First-principles data

We ran optB86b-vdW on SiTe (R-3m) and found that its volumetric mass density is 5.03 g/cm^3, its ΔE vs. competing phases is 60 meV atom⁻¹ and its Fermi-level density of states is 0.08 per eV per atom.

We ran HSE on Ag2ZnSnS4 (I-42m) and found that its theoretical Eg is 1.3 eV.

When the (201) surface of Zn2Sn2As3P (C2) is calculated with r2SCAN+rVV10, the surface formation energy is 0.9 J m⁻².

When the (1 -1 0) facet of Ca2Al3O6F (P-1) is calculated with r2SCAN+rVV10, the ionization potential (IP) is 6.1 eV.

When NiPdGe (P4/nmm) (pair: Ni Pd) is calculated with PET-OMATPES, in a cluster expansion on structures that the potential relaxed and DFT didn't, the order–disorder transition temperature from an MLIP-based cluster expansion is 3320 K, the fraction of antisite defects at 1000 K (ML potential cluster expansion) is 0.8 % and the energy of ordering from the cluster expansion of a machine-learned force field is 131 meV atom⁻¹.

When the (112) surface of Tl2SeBr4Cl2 (I4/mmm) is calculated with r²SCAN, the surface formation energy is 0.1 J m⁻².

When Cu2MgO4 (I4_1/amd) (nonmagnetic calculation) is calculated with r2SCAN+U, the volumetric mass density is 4.57 g/cm^3.

When NaZn4Sb3 (P63/mmc) is calculated with GGA-PBEsol, the formation energy per atom is -0.1 eV/atom.

When the (1 0 1) facet of Sc4SeS4 (C2/m) is calculated with r²SCAN, the surface formation energy is 0.6 J m⁻².

We ran GGA-PBEsol on ScHf2Sb (P4_2/mmc) and found that its volumetric mass density is 10.33 g/cm^3, its ΔE vs. competing phases is 208 meV atom⁻¹ and its Fermi-level density of states is 0.96 per eV per atom.

When the (2-1-16) surface of Ca2InTaO6 (R3) is calculated with r²SCAN, the surface formation energy is 1.4 J m⁻².

We ran HSE06, on the structure from r2SCAN0, of the electrons alone, at long wavelengths on trirutile-type Li2TiF6 and found that its n_HSE06 is 1.509 and its Δn (HSE06) is 0.020.

When the (2 0 -1) facet of Sc2Rh3Ge5 (C2/c) is calculated with GGA-PBEsol, the surface formation energy is 1.1 J m⁻².

When the (0001) facet of ilmenite-type CuVO3 (R-3) is calculated with r2SCAN+U, the ionization potential (IP) is 5.3 eV.

When beta-Rb2C2O4 is calculated with r²SCAN, the formation energy per atom is -1.7 eV/atom.

When D8m Cr5Si3 is calculated with r2SCAN, from the Fermi surface, the ⟨ωp⟩ is 1.38 eV.

We ran G0W0@r2SCAN, with spin-orbit coupling where it matters, averaged at 300 K, over all directions on zircon ThGeO4 (start: r²SCAN, carriers: electrons) and found that its G0W0 avg. electron mass m* is 0.32 m_0.

We ran optB86b-vdW on 3R-Ta2CS2 and found that its magnetic moment is 0.0 μB/atom.

We ran the Bethe-Salpeter equation for an X-ray absorption spectrum (on r2SCAN's bands) on MgSn(CO3)2 (R-3) and found that its BSE-calculated cross-section σ at the first peak of the carbon K-edge NEXAFS spectrum is 8.70 Mb.

When the (2 0 1) facet of Y2Au2In (P4/mbm) is calculated with r²SCAN, the surface formation energy is 1.0 J m⁻².

We ran HSE on Cu2CdSnTe2Se2 (Fmm2) and found that its theoretical Eg^dir is 0.53 eV, its volumetric mass density is 5.80 g/cm^3 and its ΔE vs. competing phases is 17 meV atom⁻¹.

When CaB2C6 (Fmm2) is calculated with HSE, the magnetic moment is 0.0 μB/atom.

When Cu2MgSnTe4 (I-42m) is calculated with r2SCAN+rVV10 with independent particles and HSE06's gap, the spread of the absorption onset energy E_onset between polarisations is 0.01 eV, the high-frequency dielectric constant ε∞ in the independent-particle approximation is 10.29, the photovoltaic efficiency limit for an absorber thickness of 500 nm is 29.5 % and the α(589 nm) is 25.10 per μm.

We ran r2SCAN+rVV10 on GeS2F12 (Pnnm) and found that its volumetric mass density is 2.91 g/cm^3, its ΔE vs. competing phases is -26 meV atom⁻¹ and its cohesive energy (E_coh) is 3.45 eV/atom.